formula & space group & theory & result \\
\hline
La3Y2Au3 & Immm, no. 71 & r2SCAN & mean Bader charge (La) 1.34 e; mean Bader charge (Y) 0.70 e; mean Bader charge (Au) -1.77 e \\
RbPuP2S7 & P2_1/c, no. 14 & r2SCAN & mean Bader charge (Rb) 0.86 e; mean Bader charge (Pu) 1.89 e; mean Bader charge (P) 1.64 e; mean Bader charge (S) -0.86 e \\
Na3PdSc3O8 & R-3m, no. 166 & r2SCAN & mean Bader charge (Na) 0.87 e; mean Bader charge (Pd) 1.38 e; mean Bader charge (Sc) 2.07 e; mean Bader charge (O) -1.27 e \\
Co2ZnAl & P4/mmm, no. 123 & r2SCAN & mean Bader charge (Co) -1.06 e; mean Bader charge (Zn) 0.13 e; mean Bader charge (Al) 1.99 e \\
Mn2O3F & Amm2, no. 38 & r2SCAN+U & mean Bader charge (Mn) 1.99 e; mean Bader charge (O) -1.08 e; mean Bader charge (F) -0.75 e \\
YGe2NbO8 & I-4m2, no. 119 & r2SCAN & mean Bader charge (Y) 2.30 e; mean Bader charge (Ge) 2.46 e; mean Bader charge (Nb) 2.94 e; mean Bader charge (O) -1.27 e \\
Ca3GeS4 & Pmm2, no. 25 & r2SCAN & mean Bader charge (Ca) 1.52 e; mean Bader charge (Ge) 0.87 e; mean Bader charge (S) -1.35 e \\
Ta2Tc & I4/mmm, no. 139 & r2SCAN & mean Bader charge (Ta) 0.53 e; mean Bader charge (Tc) -1.06 e \\